| Crystal | Symmetry | System | Functional | V/N [Å^3/atom] |
|---|---|---|---|---|
| Al$_{4}$Ba$_{2}$AsP$_{3}$ | P2$_{1}$ | -1.5% uniaxial strain along [100] | DFT (PBE) | 25.0 |
| ZnMgO$_{2}$ | R3m | -4.5% biaxial strain in the (0001) plane | PET-MAD-S 1.6+D3(BJ) (machine-learned potential) | 11.0 |